Calculated properties

reaction Ru(acac)2(CO)2* → Ru(CH3C(O)CHC(CH2)O)(acac)(CO)2* + H* on Ru(10-15) precovered with 5.9 NH per nm², 1.69 nm² cell, acac: acetylacetonate / RPBE//rev-vdW-DF2 (remark: the search may have missed a lower arrangement of the layer; it binds differently on the clean surface) / change in transition-state energy from the clean surface, with both energies relative to the gas 0.79 eV
reaction Al(CH3)2Cl* → Al(CH3)2* + Cl* on Al-terminated γ-TiAl(110) precovered with 4.4 N(CH3)2 per nm², simulation cell of 1.37 nm² in the surface plane / rev-vdW-DF2 (remark: this method missed its lab check on clean surfaces' barriers; the saddle has no imaginary mode on a rigid slab; the layer rearranges into a higher form than its reference, and a lower one may exist; it binds differently on the clean surface) / change in transition-state energy from the clean surface, with both energies relative to the gas 1.46 eV
elementary step Si2Cl6* → 2 SiCl3* on a NiSi(111) slab exposing both Ni and Si and precovered with 2.6 PF3/nm², simulation cell of 1.16 nm² in the surface plane / optB88-vdW//rev-vdW-DF2 (remark: the same calculation in rev-vdW-DF2 missed its lab check on clean surfaces' barriers; only an estimate, as no saddle converged; the clean surface's value is doubtful; further bonds break past the saddle; it binds differently on the clean surface) / change in transition-state energy from the clean surface, with both energies relative to the gas 0.61 eV
reaction Ir(Me-amd)(CO)2* → Ir(Me-amd)(CO)* + CO* on Ir(111) precovered with 7.4 Si per nm², 1.61 nm² cell, Me-amd: N,N'-dimethylacetamidinate / optB88-vdW//rev-vdW-DF2 (remark: the same calculation in rev-vdW-DF2 missed its lab check on clean surfaces' barriers; the barrier may be far too high, as the path may not begin at the reactant's lowest pose; it binds differently on the clean surface) / change in transition-state energy from the clean surface, with both energies relative to the gas 1.99 eV
surface reaction SiH2Cl2* → SiH2Cl* + Cl* over CoSi(100) (Co/Si termination) at a Me-amd coverage of 3.2 per nm², 1.56 nm² cell, Me-amd: N,N'-dimethylacetamidinate / optB88-vdW//rev-vdW-DF2 (remark: the same calculation in rev-vdW-DF2 missed its lab check on clean surfaces' barriers; the layer has a lower arrangement that the search missed; it binds differently on the clean surface; the clean surface's cell may differ in width) / change in transition-state energy from the clean surface, with both energies relative to the gas 1.07 eV
elementary step H2O* ⟶ OH* + H* on a Rh(111) surface precovered with hexafluoroacetylacetonate at 1.3 nm⁻², 1.57 nm² cell, hfac: hexafluoroacetylacetonate / optB88-vdW//rev-vdW-DF2 (remark: the same calculation in rev-vdW-DF2 missed its lab check on clean surfaces' barriers; the clean surface's cell may differ in width) / change in transition-state energy from the clean surface, with both energies relative to the gas -0.19 eV
H-abstraction step Mo((CH3)3CN)2(N(CH3)2)2* → Mo((CH3)3CN)2(CH3NCH2)(N(CH3)2)* + H* on Mo(321) with a CH3 precoverage of 5.4 per nm², simulation cell of 1.67 nm² in the surface plane / RPBE//rev-vdW-DF2 (remark: the barrier may be far too high, as the path may not begin at the reactant's lowest pose; the layer rearranges into a higher form than its reference, and a lower one may exist; the search may have missed a lower arrangement of the layer; the clean surface's value is doubtful) / change in transition-state energy from the clean surface, with both energies relative to the gas 5.24 eV
the reaction SiH2I2* → SiH2I* + I* on Si-terminated Mo3Si(110) precovered with 17.0 O per nm², 1.35 nm² cell / optB88-vdW//rev-vdW-DF2 (remark: the same calculation in rev-vdW-DF2 missed its lab check on clean surfaces' barriers; the layer has a lower arrangement that the search missed; the surface itself rearranges; counts from the reactant's rearranged layer; the top may be too high, as its layer is in a higher form than the reactant's; the search may have missed a lower arrangement of the layer; may include a further rebuilding of the surface; only an estimate, as no saddle converged; it binds differently on the clean surface) / change in transition-state energy from the clean surface, with both energies relative to the gas 1.48 eV
splitting of surface-bound SiH3N(CH3)2 into surface-bound SiH2N(CH3)2 and one hydrogen adatom on the Si termination of C54-TiSi2(111) precovered with CH3CH(CH3)O at an areal density of 4.4 nm⁻², simulation cell of 1.36 nm² in the surface plane / rev-vdW-DF2 (remark: this method missed its lab check on clean surfaces' barriers; the layer has a lower arrangement that the search missed; the surface itself rearranges; counts from the reactant's rearranged layer; the top may be too high, as its layer is in a higher form than the reactant's; the search may have missed a lower arrangement of the layer; it binds differently on the clean surface) / change in transition-state energy from the clean surface, with both energies relative to the gas 2.38 eV
Langmuir–Hinshelwood step Si2H6* + Br* → SiH3SiH2* + HBr* on Br-precovered (7.9 Br per nm²), Si-terminated TaSi2(10-12), simulation cell of 1.53 nm² in the surface plane / r2SCAN+rVV10//rev-vdW-DF2 (remark: the same calculation in rev-vdW-DF2 missed its lab check on clean surfaces' barriers; the layer has a lower arrangement that the search missed; the barrier may be too high, as the path starts above the reactants' lowest state; the surface itself rearranges; the layer rearranges into a higher form than its reference, and a lower one may exist; may include a further rebuilding of the surface; the clean surface was searched harder than the layer; it binds differently on the clean surface) / change in transition-state energy from the clean surface, with both energies relative to the gas 3.17 eV
elementary step SiH2I2* → SiH2I* + I* on tetragonal MoSi2(112) (Si termination) with (CH3)3CN pre-adsorbed at 2.4 per nm², simulation cell of 1.65 nm² in the surface plane / r2SCAN+rVV10//rev-vdW-DF2 (remark: the same calculation in rev-vdW-DF2 missed its lab check on clean surfaces' barriers; the clean surface's cell may differ in width) / change in transition-state energy from the clean surface, with both energies relative to the gas 0.44 eV
RuH2(PF3)4* dissociation to RuH2(PF3)3* and PF3* on the Al-terminated RuAl(100) surface at a precoverage of 13.6 H nm⁻², simulation cell of 1.61 nm² in the surface plane / optB88-vdW//rev-vdW-DF2 (remark: the same calculation in rev-vdW-DF2 missed its lab check on clean surfaces' barriers; only an estimate, as no saddle converged; the clean surface's value is doubtful) / change in transition-state energy from the clean surface, with both energies relative to the gas -0.14 eV